DFT results

With BEEF-vdW, we obtain for substitutional Se on the B site (Se_B) in AlB2-type MoB2 (1 of 16 replaced) a density of states within about 0.4 eV of the Fermi level of 0.548 states/eV per atom.
With GGA-PBEsol, we obtain for La8Pt4Pd12Al15Ni (I-4m2) a density of states within about 0.4 eV of the Fermi level of 0.729 states/eV per atom.
Calculations on a neutral O interstitial in Mg4La2IrCu (Amm2) (24-atom cell) with GGA-PBEsol yield a density of states within about 0.4 eV of the Fermi level of 0.559 states/eV per atom.
With vdW-DF2, we obtain for a neutral P vacancy (site 7 of 8) in TaNbMo2P4 (P3m1) (48-atom cell) a density of states within about 0.4 eV of the Fermi level of 0.489 states/eV per atom.
With HSEsol, we obtain for a neutral Nb vacancy defect (Vac_Nb) (site 2 of 2) in hafnium niobium titanium oxide HfNb2TiO8 (Pm) (supercell of 24 atoms) a density of states within about 0.4 eV of the Fermi level of 0.361 states/eV per atom.
Calculations on a neutral P interstitial in Zr3Pd4P4 (Immm) (33-atom cell) with OFR2 (remark: doubtful: the cell, or its vacuum, may be too small for this result) yield a density of states within about 0.4 eV of the Fermi level of 0.385 states/eV per atom.
With GGA-PBEsol, we obtain for Ti3W3Al2 (R32) a density of states within about 0.4 eV of the Fermi level of 1.049 states/eV per atom.
With r²SCAN, we obtain for Fe substituting for Cu in UCu4Al8 (I4/mmm) (1 in 8) a density of states within about 0.4 eV of the Fermi level of 0.409 states/eV per atom, a spin polarisation near the Fermi level of 20.19 %, a net spin moment of the cell of 6.871 μB and a largest spin moment on one atom of 2.353 μB.
Calculations on V2Nb2C3Si (P3m1) with GGA-PBEsol yield a density of states within about 0.4 eV of the Fermi level of 0.544 states/eV per atom.
Calculations on substitutional Sb on the As site (Sb_As) in NaCl-type NpAs (1 of 16 replaced) with GGA-PBEsol yield a density of states within about 0.4 eV of the Fermi level of 3.167 states/eV per atom, a spin polarisation near the Fermi level of 90.54 %, a net spin moment of the cell of 60.9 μB and a largest spin moment on one atom of 3.399 μB.
With HSE, we obtain for the Y-Al compound Y3Al2 (P4/mbm) a density of states within about 0.4 eV of the Fermi level of 0.793 states/eV per atom.
Calculations on a neutral Mo-on-Ti antisite (Mo_Ti) in zirconium titanium molybdenum carbide Zr2TiMoC4 (R3m) (supercell of 32 atoms) with HSE yield a density of states within about 0.4 eV of the Fermi level of 0.160 states/eV per atom.
Calculations on TiMo3S2Se6 (P3m1) with HSE yield a density of states within about 0.4 eV of the Fermi level of 0.065 states/eV per atom.
Calculations on substitutional O on the B site (O_B) in scandium chromium iridium boride Sc2CrIr5B2 (P4/mbm) (1 of 8 replaced) with r²SCAN yield a density of states within about 0.4 eV of the Fermi level of 0.411 states/eV per atom, a spin polarisation near the Fermi level of 38.84 %, a net spin moment of the cell of 9.538 μB and a largest spin moment on one atom of 2.605 μB.
Calculations on substitutional N on the O site (N_O) in cubic perovskite BaNbO3 (Pm-3m) (1 of 24 replaced) with HSE yield a density of states within about 0.4 eV of the Fermi level of 0.223 states/eV per atom.
Calculations on substitutional F on the O site (F_O) (4-fold site) in titanium oxide Ti3O4 (I4/mmm) (1 of 20 replaced) with DFT-LDA yield a density of states within about 0.4 eV of the Fermi level of 0.407 states/eV per atom.
With r2SCAN+SOC, we obtain for Sb substituting for Ge (9-fold site) in Zr5Ge3 (Fmmm) (1 in 12) a density of states within about 0.4 eV of the Fermi level of 0.843 states/eV per atom.
With DFT-LDA, we obtain for substitutional Cr on the Mn site (Cr_Mn) in manganese cobalt germanide MnCo2Ge (Fm-3m) (25% Cr doping) a density of states within about 0.4 eV of the Fermi level of 0.618 states/eV per atom, a spin polarisation near the Fermi level of 33.79 %, a net spin moment of the cell of 18.99 μB and a largest spin moment on one atom of 2.911 μB.
Calculations on Fe substituting for Mn in YMnCrSi2 (I-4m2) (1 in 5) with GGA-PBEsol (remark: doubtful) yield a density of states within about 0.4 eV of the Fermi level of 0.695 states/eV per atom, a spin polarisation near the Fermi level of 13.74 %, a net spin moment of the cell of 3.105 μB and a largest spin moment on one atom of 2.030 μB.
With HSE03, we obtain for substitutional Sb on the Sn site (Sb_Sn) in Ni-Sn compound Ni10Sn3 (P63/m) (1 of 6 replaced) a density of states within about 0.4 eV of the Fermi level of 0.689 states/eV per atom.
With HSE, we obtain for the niobium tungsten molybdenum telluride NbWMo2Te8 (P-6m2) a density of states within about 0.4 eV of the Fermi level of 0.237 states/eV per atom.
With TASK, we obtain for substitutional Re on the Mo site (Re_Mo) in Mo-Cr compound Mo2Cr (P-3m1) (1 of 18 replaced) (remark: doubtful) a density of states within about 0.4 eV of the Fermi level of 0.689 states/eV per atom.
Calculations on Ru2CuAl3 (Pmma) with MS1 yield a density of states within about 0.4 eV of the Fermi level of 0.508 states/eV per atom.
Calculations on the Zr-Pd-Ga compound ZrPd6Ga (P4/mmm) with HSE12s yield a density of states within about 0.4 eV of the Fermi level of 0.199 states/eV per atom.